Simulation summary

Formula & Symmetry & Functional & Surface energy [J/m2] \\
\hline
(331)-oriented cubic Fe₂MnGa surface & Fm-3m & r2SCAN & 1.44 \\
(10-10)-oriented hexagonal Mg₃Se₂S surface & P6₃/mmc & r2SCAN+rVV10 & 0.73 \\
(102)-oriented orthorhombic Sc₃ReOs₂Ge₂B surface & Amm2 & r2SCAN & 1.96 \\
(331)-oriented cubic CmO₂ surface & Fm-3m & r2SCAN & 1.10 \\